Simulation summary

[r2SCAN+rVV10] triclinic Ge2WO7 (P-1): theoretical density = 6.61 g cm⁻³, decomposition energy (negative if stable) = 32 meV atom⁻¹, atomisation energy per atom = 5.69 eV/atom
[r²SCAN] hexagonal Hf2Mn2AlC3 (P63/mmc): theoretical density = 9.05 g cm⁻³, atomisation energy per atom = 6.23 eV/atom, N(EF) = 0.203 per eV per atom
[r²SCAN] MgInGaO4 (R3m): theoretical density = 5.58 g cm⁻³, decomposition energy (negative if stable) = 30 meV atom⁻¹, atomisation energy per atom = 4.87 eV/atom
[GGA-PBEsol] tetragonal Zn11Cr4TiN16 (P-4): theoretical density = 5.56 g cm⁻³, N(EF) = 0.26 per eV per atom
[r²SCAN] cubic CaS2 (calcium disulfide) (Pa-3): theoretical density = 2.37 g cm⁻³, atomisation energy per atom = 4.20 eV/atom
[r2SCAN+rVV10] orthorhombic Ca5P3 (Pnma): theoretical density = 2.48 g cm⁻³, decomposition energy (negative if stable) = 12 meV atom⁻¹, atomisation energy per atom = 4.00 eV/atom
[r²SCAN] hexagonal Sc5Sn3 (P63/mcm): theoretical density = 5.15 g cm⁻³, decomposition energy (negative if stable) = -82 meV atom⁻¹, atomisation energy per atom = 4.49 eV/atom, N(EF) = 0.62 per eV per atom
[r²SCAN] monoclinic W4MnSi2 (P21): theoretical density = 14.04 g cm⁻³, decomposition energy (negative if stable) = 83 meV atom⁻¹, atomisation energy per atom = 6.45 eV/atom, N(EF) = 0.37 per eV per atom